DFT results

DFT-PBE run on Be2C [No. 225] finished: Hill-averaged shear modulus G_H = 229.6 GPa, isotropic Young's modulus in the Voigt–Reuss–Hill (VRH) scheme = 499.1 GPa, elastic stiffness c11 = 569.0 GPa, elastic stiffness c12 = 17.66 GPa, elastic stiffness c44 = 203.1 GPa [expt.: Young's modulus 314.4 GPa (CaF2 type)]